| compound | symmetry | method | spin polarisation in the vicinity of the Fermi level [%] | max. atomic spin moment ms [μB] |
|---|---|---|---|---|
| anti-ThCr2Si2-type BiEr2O2 | - | DFT-PBEsol | -95.15 | 2.690 |
| AlTiY2O6 | No. 225 | DFT-PBEsol | 35.35 | 0.278 |